compound; symmetry; system; theory; remark; maximum host-atom displacement [Å]
Y2ZrPd9; P4/mmm; neutral Y interstitial, 24-atom cell; r²SCAN; -; 1.130
BaCaZnS3; Cmcm; neutral S monovacancy (5-fold site), 36-atom cell; r²SCAN; -; 0.539
Rb2KCu3As2; R-3m; neutral K interstitial, 32-atom cell; r²SCAN; -; 1.481
ordered Zr0.75Ti0.25N; I4/mmm; neutral interstitial H, 32-atom cell; r²SCAN; -; 0.157
Hf5NbN6; P-6m2; neutral interstitial H, 48-atom cell; r²SCAN; -; 0.061
Y3AlN; Cmcm; neutral Y monovacancy (14-fold site), 30-atom cell; r²SCAN; -; 0.205
Zr2Ta3WC6; P-3m1; neutral Zr vacancy, 36-atom cell; r²SCAN; doubtful: the cells may differ in a second way, such as a distortion that only some of them made, so their differences needn't come from the stated change; 0.185
Ba2MgPd4Sb3; P-4m2; neutral interstitial B, 30-atom cell; r²SCAN; -; 0.575
LaZnSi; I-4m2; neutral La interstitial, 30-atom cell; r²SCAN; -; 0.742
Na2YAgI6; R3; neutral O interstitial, 30-atom cell; r²SCAN; -; 1.025
SbP; P-1; neutral Sb monovacancy, 36-atom cell; r²SCAN+D3(BJ); -; 1.014
CuIn5Se8; C2; neutral interstitial Li, 28-atom cell; PBEsol; -; 0.470
Ti5TaIn4; P4/mmm; neutral interstitial C, 40-atom cell; r²SCAN; -; 0.233
KInTe2; I4/mcm; neutral Te interstitial, 32-atom cell; r²SCAN; -; 1.313
ordered W0.625Mo0.375; Pmm2; neutral interstitial O, 32-atom cell; r²SCAN; -; 0.315
Pb6SSeTe4; P1; neutral S interstitial, 36-atom cell; PBEsol; -; 0.982
NaAuO2; Cmcm; neutral O interstitial, 48-atom cell; r²SCAN; -; 1.229
La2PTe; R-3m; neutral interstitial H, 28-atom cell; r²SCAN; -; 0.135
Sn8Si7C; Cm; neutral interstitial H, 48-atom cell; PBEsol; -; 1.861
YGe2TaO8; I-4; neutral O monovacancy (site 1 of 2), 24-atom cell; HSE06; -; 0.375
ordered In0.5Ga0.125Al0.375N; Pm; neutral Al interstitial, 32-atom cell; r²SCAN; -; 2.665
BaCa6Mg2; P4/mmm; neutral Mg monovacancy, 36-atom cell; r²SCAN; -; 0.337
LaCoPoO6; P312; neutral O monovacancy, 27-atom cell; r²SCAN; -; 0.347
BaB6; Pm-3m; neutral B interstitial, 28-atom cell; PBEsol; -; 0.754